DFT results

Calculations on Mn3Ni4Al [I4/mmm] with r²SCAN yield a Bader partial charge averaged over Mn sites of 0.59 e, a Bader partial charge averaged over Ni sites of -0.87 e and a Bader partial charge averaged over Al sites of 1.71 e. Calculations on YFe2In [Pmma] with r²SCAN yield a Bader partial charge averaged over Y sites of 1.56 e, a Bader partial charge averaged over Fe sites of -0.37 e and a Bader partial charge averaged over In sites of -0.83 e. With r2SCAN+rVV10, we obtain for CsLaPo2 [R-3m] a Bader partial charge averaged over Cs sites of 0.74 e, a Bader partial charge averaged over La sites of 1.70 e and a Bader partial charge averaged over Po sites of -1.22 e. With r²SCAN, we obtain for aluminum nitride [Fm-3m] a Bader partial charge averaged over Al sites of 2.54 e and a Bader partial charge averaged over N sites of -2.54 e. With r²SCAN, we obtain for V14WMo [Cmmm] a Bader partial charge averaged over V sites of 0.16 e, a Bader partial charge averaged over W sites of -1.31 e and a Bader partial charge averaged over Mo sites of -0.93 e. With r²SCAN, we obtain for MgCoSn4 [I4/mcm] a Bader partial charge averaged over Mg sites of 1.56 e, a Bader partial charge averaged over Co sites of -0.45 e and a Bader partial charge averaged over Sn sites of -0.28 e. With r2SCAN+rVV10, we obtain for HgZnSe2 [Pna21] a Bader partial charge averaged over Hg sites of 0.44 e, a Bader partial charge averaged over Zn sites of 0.83 e and a Bader partial charge averaged over Se sites of -0.64 e. With r2SCAN+rVV10, we obtain for CaAl6(SO4)4(OH)12 [R-3m] a Bader partial charge averaged over Ca sites of 1.70 e, a Bader partial charge averaged over Al sites of 2.61 e, a Bader partial charge averaged over H sites of 0.63 e, a Bader partial charge averaged over S sites of 4.12 e and a Bader partial charge averaged over O sites of -1.48 e. Calculations on Sc4ZrRh [C2/m] with r²SCAN yield a Bader partial charge averaged over Sc sites of 1.08 e, a Bader partial charge averaged over Zr sites of -1.58 e and a Bader partial charge averaged over Rh sites of -2.72 e. Calculations on Sc4CoNi [C2/c] with r²SCAN yield a Bader partial charge averaged over Sc sites of 1.24 e, a Bader partial charge averaged over Co sites of -2.31 e and a Bader partial charge averaged over Ni sites of -2.65 e. With r²SCAN, we obtain for BaSrAgAu [F-43m] a Bader partial charge averaged over Ba sites of 1.15 e, a Bader partial charge averaged over Sr sites of 1.33 e, a Bader partial charge averaged over Ag sites of -1.07 e and a Bader partial charge averaged over Au sites of -1.41 e. With r²SCAN, we obtain for PdAgZn6 [P-6m2] a Bader partial charge averaged over Pd sites of -0.66 e, a Bader partial charge averaged over Ag sites of -0.39 e and a Bader partial charge averaged over Zn sites of 0.18 e. Calculations on ZrMnCu4 [F-43m] with r²SCAN yield a Bader partial charge averaged over Zr sites of 1.53 e, a Bader partial charge averaged over Mn sites of 0.44 e and a Bader partial charge averaged over Cu sites of -0.49 e. Calculations on Pd4Cu3Zn [I4/mmm] with r²SCAN yield a Bader partial charge averaged over Pd sites of -0.31 e, a Bader partial charge averaged over Cu sites of 0.24 e and a Bader partial charge averaged over Zn sites of 0.53 e. Calculations on HfNi5Pt6 [Cmmm] with r²SCAN yield a Bader partial charge averaged over Hf sites of 1.92 e, a Bader partial charge averaged over Ni sites of 0.33 e and a Bader partial charge averaged over Pt sites of -0.60 e. With r2SCAN+rVV10, we obtain for SrAtF [P4/nmm] a Bader partial charge averaged over Sr sites of 1.62 e, a Bader partial charge averaged over At sites of -0.74 e and a Bader partial charge averaged over F sites of -0.88 e.